At the r2SCAN-L level, ordered Hg$_{0.25}$Zn$_{0.25}$Cd$_{0.5}$Te (Pmm2) (remark: doubtful: it includes the strain energy of another functional's geometry) shows an energy of mixing ΔE$_{mix}$ (reference states: HgZn$_{3}$Te$_{4}$ and HgCd$_{3}$Te$_{4}$, both in space group Pmm2) of 4.785 meV/atom. According to HSE12, ordered Hg$_{0.25}$Zn$_{0.5}$Cd$_{0.25}$Te (Pm) (remark: doubtful: it includes the strain energy of another functional's geometry) has an energy of mixing ΔE$_{mix}$ (reference states: HgZn$_{3}$Te$_{4}$ and HgCd$_{3}$Te$_{4}$, both in space group Pmm2) of 4.166 meV/atom.